DFT results

crystal & system & functional & Sn–N(NH₃) WBI & smallest Wiberg bond order among the Sn–OH2 bonds & largest Sn–O(water) Wiberg bond index \\
\hline
aqueous species Sn(NH$_3$)$_2$(H$_2$O)$_2$²⁺ & distorted seesaw, singlet & ωB97M-V/SMD//B3LYP-D4 with no outer waters & 0.48 & 0.24 & 0.25 \\